crystal & system & functional & remark & solution energy (against a free Mo atom) [eV] \\
\hline
an extra Mo atom in hydrogenated amorphous silicon carbonitride (SiCN:H) with 39% H & charge +1, Fermi level at mid-gap, mean over cells' lowest sites & HSE06 on r2SCAN geometries & not checked against measurements; the glass is a bond-switching model; the glass settled further in some cells & -1.82 \\